Computed values

At the r2SCAN-D4//ωB97X-D3(BJ) level, the gas-phase dissociative ionization e⁻ + Ti(NMe2)3(SMe) → Ti(NMe2)2(SMe)⁺ (rearranged) + NMe2 + 2 e⁻ (remark: not checked against measurements) shows a 0 K thermochemical threshold energy of 9.25 eV.

At the one-shot HSE06 on r2SCAN+rVV10 orbitals and geometries level, a free-standing (101)-oriented film of polar orthorhombic HfO2 (Pmn21, 6 cation layers thick) ((hkl) referred to 3.4 × 5.1 × 3.8 Å, 1 H2O adsorbed on either face per 26 Å² cell, faces denoted by the polarization sense as cut) (remark: not checked against measurements; the film left that phase as it relaxed, and what it became depends on the search) shows a slab energy in excess of the bulk crystal and free H2O at 0 K, divided by the total area of both surfaces of 0.266 J m⁻² and a total energy referenced to the bulk monoclinic (P21/c) crystal and isolated H2O molecules at T = 0 K of 208.6 meV per cation.

According to HSE06, the V_Se-H_i associate in ZnSe (zinc selenide) (lowest-energy configuration for each charge state) (remark: not checked against measurements) has a relaxation volume for q = -1, EF at the VBM of -16.9 Å^3, a V_rel (q = -1, EF = CBM) of -28.5 Å^3, a min. slope of formation energy vs. (001) biaxial tensile strain across orientational variants of the defect, q = -1, EF = VBM of 6 meV/%, a maximum dE_f/dε over defect orientations for biaxial tensile strain in the (001) plane, q = -1, EF at the VBM of 155 meV/%, a minimum ∂E_form/∂ε over orientations, uniaxial tension along [110] with lateral relaxation, charge state -1, Fermi level at Ev of 3 meV/% and a max. dE_f/dε over orientations (uniaxial stress ∥ [110], tensile ε > 0, q = -1, EF = E_VBM) of 81 meV/%.

According to HISS, the Be_Ga-Mg_Ga associate in GaN (gallium nitride) (spin-polarized, total moment 1 μB at charge state +1 and 0 μB at charge state 0) (remark: one charge is never the lowest (negative U); the spin is unsure; such values missed their lab check) has a free-to-bound emission linewidth at 0 K (electron capture in charge state +1) of 0.60 eV.

According to PBEsol on HSE06 geometries, the C_O-La_Al associate in α-alumina (charge -1, spin 1/2, about C1 symmetry, nucleus: Al with 5 O at 1.89 to 2.04 Å and 1 C at 1.96 Å, 1.96 Å from the atom with the most spin) has a ²⁷Al quadrupolar coupling constant of -13.2 MHz and a net unpaired spin inside the atomic Voronoi polyhedron of 0.006 electrons.

According to r2SCAN, Ru_Si in NbSi2 (niobium disilicide) in P6_222, hexagonal (remark: not checked against measurements) has a defect formation energy of dissolved Ru, chemical potentials fixed by bulk Ru and bulk Si of 1.91 eV.

At the HSE06 ΔSCF level, an O atom (bonded to 3 Al at 1.74 to 1.84 Å; 2.1 Å from the defect's centre; 1.8 Å into the amorphous Al2O3 from the interface) at an O vacancy (charge 0; 0.5 Å into the amorphous Al2O3 from the interface) in a stack of all-amorphous Al2O3-on-SiO2 stack (remark: atoms' shifts narrowly missed their lab check; one small model of the interface) shows an O 1s core-level shift (CLS) referenced to the same atom in the defect-free cell of -0.36 eV.

According to r2SCAN, an O vacancy near the interface of Hf0.5Zr0.5O2/SiO2 on Si(001) (0.6 Å into the amorphous SiO2 from interface 2, the first interface of SiO2 with Hf0.5Zr0.5O2, at a site bonded to 2 Si, Fermi level at the VBM of Si, against O2 molecules) (remark: one site in one model; not converged with the cell's size; not checked against measurements) has a formation energy for a defect charge of +2 of 6.49 eV.

At the PBEsol on HSE06 geometries level, Rh_Mg in MgO (magnesium oxide) (charge 0, spin 1/2, about D4h symmetry, nucleus: Mg with 6 O at 1.98 to 2.12 Å, 4.26 Å from the atom with the most spin, mean of 2 alike) shows a magnesium-25 quadrupole coupling constant eQV_zz/h of -6.12 MHz and a net unpaired spin inside the atomic Voronoi polyhedron of 0.010 electrons.

At the ωB97M-V//ωB97X-D3(BJ) level, the gas-phase protolysis Ir(MeCp)(chd) + HBr → Ir(chd)Br + MeCpH (MeCpH: 1-methylcyclopentadiene, chd: 1,3-cyclohexadiene) (remark: this method missed its lab check on transition metals' reaction enthalpies) shows a ΔrH(298 K) of 94.2 kJ mol⁻¹, a Gibbs free energy of the products relative to the reactants at 100 °C and 1 bar of 75.3 kJ mol⁻¹, a Gibbs free energy of the products relative to the reactants at 200 °C and 1 bar of 70.5 kJ mol⁻¹, a Gibbs free energy of the products relative to the reactants at 300 °C and 1 bar of 66.0 kJ mol⁻¹ and a Gibbs free energy of the products relative to the reactants at 400 °C and 1 bar of 61.6 kJ mol⁻¹.

At the r2SCAN on r2SCAN+rVV10 geometries level, a surface Si atom (bonded to 2 O and C, and to O of the adsorbate; 0.4 Å below the adsorbate-free surface's top heavy atom) beside reacted Hf(OiPr)4 (split into C9H21HfO3 (on O) and C3H7O (on Si)) on amorphous SiO2 with a surface Si-CH3 density of 4.1 nm⁻² (adsorbed at an areal density of 0.34/nm²) (remark: one small patch, and a learned potential made the glass; other products may be lower) shows a Bader atomic charge q(Si) in the electronic ground state of 3.10 e and an atoms-in-molecules (AIM) charge on Si with the core vacancy present and its charge counted of 2.98 e.

At the r2SCAN level, an In atom (bonded to 5 O; 3.40 Å from the defect) at interstitial H (charge -1; as a hydroxyl; nearest metals Ga at 2.3 Å, Zn at 2.6 Å, In at 2.7 Å, Ga at 2.8 Å and In at 2.8 Å) in a-In–Ga–Zn–O with cation ratio In:Ga:Zn = 3:1:2 (remark: such values missed their lab check, which had only other elements; a learned potential made the glass; it may ionize in a larger cell; metals trap two of the electrons, and in HSE06 such forms are almost never as stable as charge +1) shows a ¹¹⁵In NQCC (C_Q) of 234 MHz and an EFG tensor asymmetry of 0.42.

At the r2SCAN+rVV10 level, a silicon dangling bond back-bonded to three oxygen atoms near the interface of SiO2 with Si0.5Ge0.5(001) coherently strained to Si (3.6 Å into the amorphous SiO2 from interface 2, total charge 0, reaction: Si-H + HF → Si-F + H2) (remark: one path at one site in one model; the reactants have a lower arrangement; not checked against measurements) shows an Ea (forward) of 1.17 eV and a reaction energy ΔEr (EFS − EIS) of -1.44 eV.

According to DD-r2SCAN, the Ga_Zr-V_O associate in monoclinic zirconia (lowest-energy configuration for each charge state) (remark: its two charges lie on unlike sites or axes; not checked against measurements) has a charge-state transition level (1+/1−) referenced to the VBM of 4.20 eV, a shift per unit pressure of the (+1/-1) defect level measured from the valence band edge, ET − EV of 12 meV/GPa and a rate of change with pressure of EC − ET for the (+1/-1) level of -10 meV/GPa.

According to harmonic transition-state theory on rev-vdW-DF2, H loss from adsorbed HCOOH to give HCOO* and H* on Rh(211) after preadsorption of 1.7 C5H5 per nm² (A = 1.78 nm²) (remark: this method missed its lab check on clean surfaces' barriers; the search may have missed a lower arrangement of the layer; any barrier to entering the layer is left out) has a log10 γ (reaction probability per gas-phase collision with the surface, no blocking by the layer, 300 °C) of 0.0.

At the HISS level, oxygen vacancy near the a-La2O3/a-HfO2 interface (layer: amorphous HfO2, distance from interface 2: 1.2 Å, bonded atoms: 3 Hf + 1 La, Fermi level: VBM of a-La2O3, reference: O2 molecules) (remark: one site in one model; not checked against measurements) shows a formation energy for a defect charge of +1 of 2.24 eV and a formation energy for a defect charge of 0 of 6.66 eV.

At the HSE06 on r2SCAN geometries level, an O atom (bonded to 3 Ga; 3.92 Å from the defect) at an O vacancy holding two H (charge 0; as two H on metals; the missing O was bonded to 3 Ga; nearest metals Ga at 1.9 Å, Ga at 2.1 Å, Ga at 2.6 Å, Ga at 3.0 Å and Ga at 3.4 Å) in amorphous gallium-zinc oxide (5:1 Ga:Zn) (remark: such values missed their lab check; a learned potential made the glass) shows a ¹⁷O quadrupole coupling C_Q (eQV_zz/h) of 5.77 MHz.

At the DLPNO-CCSD(T)/CBS//B3LYP-D4 plus ωB97M-V/SMD solvation level, the aqueous reaction of water with the AlP model cluster AlCl2(H2O)-PH2 that breaks the Al–P bond (microsolvated by 3 additional waters, hydrolysis in pure water) (remark: this method missed its lab check; includes the metal's uptake of water; the metal may hold too few waters) shows a relative Gibbs energy of the pre-reactive complex (25 °C, separated reactants as zero) of -5.7 kJ mol⁻¹, a G(TS1) − G(separated reactants) for H transfer at 25 °C of 33.8 kJ mol⁻¹, a G_INT − ΣG(isolated reactants) at 25 °C for the intact-bond intermediate with nothing new on the metal apart from water of -54.2 kJ mol⁻¹, a ΔG_TS2 relative to the free reactants (Al-P breaking, T = 25 °C) of -55.3 kJ mol⁻¹ and a G_rel of the product complex (25 °C, reference: infinitely separated reactants) of -85.2 kJ mol⁻¹.

At the r2SCAN level, InAs (F-43m) at a substitutional Ti doping level of 5.6×10²⁰ cm⁻³ (In-site dopant fraction x = 3.12%) (periodic neutral doping, host r2SCAN-rVV10 lattice, site symmetry -42m, without spin-orbit coupling) (remark: not checked against measurements; another form is close in energy, and other methods may prefer it) shows a mean energy of the second-lowest majority-spin Ti d level in the conduction band relative to the VBM of 1.45 eV, a lower edge of the second-lowest majority-spin Ti d resonance in the conduction band relative to the valence band maximum of 1.01 eV, a top of the second-lowest spin-majority Ti d sub-band lying in the conduction band relative to the valence band maximum of 2.38 eV, a fractional occupancy of the second-lowest Ti d-derived level in the conduction band, majority spin of 0.0 % and a Ti-projected weight of the second-lowest majority-spin Ti d level within the conduction band of 56 %.

According to optB88-vdW//rev-vdW-DF2, cyclo[C(CH2CO)CHCHCHCH](ads) on Ir(100) (remark: the same calculation in rev-vdW-DF2 missed its lab check) has an energy of formation from H2O(g), CH4(g) and H2(g) of 5.10 eV.

According to rev-vdW-DF2, the band of the rock of CH3 bonded to C (mixed with the wag of CH2 bonded to C and Zn; the 2nd highest in wavenumber of 4 such; one mode per cell) at the reacting site before the step ZnEt* → Zn* + Et* (earlier: ZnEt2 dissociates at its bond to Et) on bare Ru(0001) (1.0 nm² cell) (remark: such values missed their lab check in r2SCAN+rVV10) has a wave number (harmonic) of 1110 cm⁻¹.

At the HSE06 level, Ga on Al's site near the interface of amorphous Al2O3 on amorphous In3GaZn2O8 (0.6 Å into the amorphous Al2O3 from interface 2, at a site bonded to 5 O) (remark: one site in one model; shallow levels aren't counted) shows a charge state stable throughout the band gap of amorphous In3GaZn2O8 of 0.00 e.

According to DD-r2SCAN + one-dimensional multiphonon theory with HSE06 coupling, the Ti_Si-H_i associate in beta-silicon nitride in P6_3/m, hexagonal (total magnetic moment 1 μB for q = -2 and 0 μB for q = -3, metastable configuration at q = -2) (remark: a lower electronic state was found; the pair isn't bound at some charges; the repulsion is overstated; such values missed their lab check badly, and real capture can be far faster) has a direct multiphonon electron capture cross-section at room temperature, charge state -2 of 2e-20 cm².

At the optB86b-vdW on r2SCAN geometries level, Zr on Au's site in AuAl2 in Fm-3m (remark: not checked against measurements) shows a defect formation energy of dissolved Zr, chemical potentials fixed by bulk Zr and bulk Au of 3.31 eV.

At the HSE06 (relaxed in HSE06) level, oxygen vacancy in amorphous mixed Ga–Zn oxide, metal ratio Ga:Zn = 1:5 (EF = E_CBM, μ = ½E(O2)) (remark: a learned potential made the glass; not checked against measurements) shows a sample-to-sample standard deviation of the lowest-energy-site formation energy, charge state +2 of 0.34 eV.

According to r2SCAN+rVV10, wurtzite AlN with Ca on 16.7% of the cation sites and Zr on 16.7% of the cation sites ((0001) film at -1% biaxial strain, one quasi-random Al32Ca8Zr8N48 cell, uniform polarization reversal through the layered hexagonal structure) has a mean anion displacement relative to the cations of 1.177 Å and an anion effective charge Z_eff averaged over its displacement of -2.99 e.

At the r2SCAN+rVV10 level, ZnEt2 adsorbed on bare tetragonal SrTiO3(001), TiO2-ended (molecular adsorption, coverage 0.83 nm⁻²) (remark: the real surface's reconstruction is left out; at best metastable, as a reacted form is lower in r2SCAN+rVV10) shows a shortest bond from adsorbate C to surface Ti of 2.61 Å, a shortest bond from adsorbate H to surface Ti of 2.19 Å, a shortest bond from adsorbate Zn to surface O of 1.95 Å and a largest change in Zn-C bond length on adsorption of 0.066 Å.

According to r2SCAN, an O atom (bonded to 1 In and 3 Zn; 2.97 Å from the defect) at an O vacancy with one H 4.1 Å away (charge -1; as H on metal; the missing O was bonded to 1 In and 3 Zn; the metals nearest to the vacant site are In at 1.4 Å, Zn at 1.8 Å, Zn at 2.1 Å, Zn at 2.7 Å and Zn at 3.3 Å) in amorphous In-Zn oxide (In:Zn = 1:3) (remark: not checked against measurements; a learned potential made the glass; it may ionize in a larger cell; metals trap two of the electrons, and in HSE06 such forms are almost never as stable as charge +1; without the cell's charged background, about 0.2 eV higher per unit of positive charge; with the core hole its sign may differ) has an O 1s BE shift (initial state only) vs. mean O BE of the defect-free film of -0.14 eV and a ΔEB(O 1s, initial state) with respect to the same site in the defect-free cell of -0.11 eV.

According to r2SCAN+rVV10, ferroelectric orthorhombic Hf0.5Zr0.5O2 (space group Pca21) with 3.12% of the anion sites occupied by N and 3.12% by F (stress-free, one Hf16Zr16O60N2F2 SQS, monodomain, 1 = long axis, 3 = polarization direction with fluorite as the nonpolar reference) has a clamped-ion e33 of 0.61 C/m², an internal-strain term of e33 of -1.82 C/m² and a clamped-ion elastic constant C33 of 441 GPa.

At the HSE06 on r2SCAN geometries level, a Zn atom (bonded to 5 O; 2.50 Å from the defect) at interstitial H (charge +1; as a hydroxyl; nearest metals Zn at 2.3 Å, Zn at 2.4 Å, Zn at 2.5 Å, Ga at 2.6 Å and In at 2.9 Å) in melt-quenched amorphous InGaZnO4 (quench rate 3 K/ps) (remark: such values missed their lab check; a learned potential made the glass; includes a lasting rearrangement of the glass; the sign means little, as η is near 1) shows a ⁶⁷Zn C_Q of -11.1 MHz.

According to r2SCAN, ZnO (P63mc) at a doping level of 2.6×10²¹ cm⁻³ (6.25% substitution of Zn by P) (periodic array of neutral dopants, at the undoped r2SCAN lattice, a competing form, site symmetry 3m) (remark: not checked against measurements) has an energy relative to the preferred form with site symmetry m of 1.10 eV, an interatomic distance from P averaged over its first nearest neighbors (1NN) of 1.546 Å, a shortest bond length around P of 1.540 Å, a largest first-shell P–neighbor separation of 1.566 Å and a P off-center displacement of 0.04 Å.

According to r2SCAN+rVV10 on rescaled r2SCAN geometries, O_i in CoSi2 (cobalt disilicide) in Fm-3m, cubic (non-ground-state low-energy site, O with CN 2 (Si), host Co off-site, d = 1.08 Å from nearest ideal Co site) (remark: not checked against measurements) has an energy relative to r2SCAN's most stable site (O next to 2 Si, host Co displaced off the lattice sites), without zero-point energy of 0.10 eV.